Computed values

At the GGA-PBEsol level, B1 LaTe shows a surface energy of the most stable facet and termination of 0.47 J m⁻² and a Φ (lowest-energy face, lowest-energy termination) of 3.03 eV.
According to r²SCAN, TiSrTeO6 (space group P-31c, #163) has a volume per atom of 13.9 A^3/atom.
At the the study of doping limits (r2SCAN, against HSE06's band edges) level, kappa-Ga2O3 (space group Pna21) shows an n-type pinning energy below the CBM of -0.49 eV and a p-type Fermi level limit above E_v of 1.64 eV.
At the r²SCAN level, ZnPtZr (space group Cmcm, #63) shows a bulk modulus B_0 of 162 GPa.
According to r²SCAN, Zn2CaSb2 (space group P-3m1, #164) has a bulk modulus B_0 of 50 GPa.
According to r²SCAN, Fe4Rh3 (space group C2/m) has a bulk modulus B_0 of 200 GPa.
At the r2SCAN+rVV10 level, In15PtAg16Te24Se8 (space group P1, #1) shows a shear modulus μ of 13 GPa and an elastic modulus of 36 GPa.
At the r²SCAN level, SnZnCu2S4 (space group Pmn2_1, #31) shows a shear modulus μ of 32 GPa and an elastic modulus of 84 GPa.
At the the study of a defect in HSE06 (with r2SCAN's lattice and size correction) level, As on Ca's site in Ca4ZrN4 (space group P-1) shows a HSE06 donor charge transition level below the conduction band minimum of 0.73 eV, a HSE06 defect acceptor level above the VBM of 1.93 eV and a deepest defect level from the nearest band edge (HSE06) of 0.84 eV.
At the r²SCAN level, SbAsSe3 (space group Pnma, #62) shows an enthalpy of formation of -0.19 eV atom⁻¹.
At the r2SCAN+rVV10 level, Bi6Ga2Ca5 (space group Pbam, #55) shows a bulk modulus B_0 of 38 GPa.
According to r²SCAN, InY16Si31 (space group Fmm2, #42) has a volume per atom of 19.4 A^3/atom.